Computed values

[HSE06 ΔSCF on r²SCAN+rVV10 geometries] hydroxylated w-ZnO(0001) with a bridging OH coverage of 5.6 nm⁻², surface Zn atom (bonded to H and 3 O; 1.4 Å below the adsorbate-free surface's top heavy atom) beside reacted B2H6 (rearranged), at a coverage of 0.92/nm² (remark: its lab check passed, but had no case like this; the slab has an unscreened polarization field; the slab's own field lowers the top's lines by roughly 0.2 eV against the substrate's; its calibration, in a metal, may not carry over; other products may be lower): Zn 2p3/2 core ionization energy (relative to the vacuum level of the surface with no adsorbate, calibrated using one experimental peak) = 1024.55 eV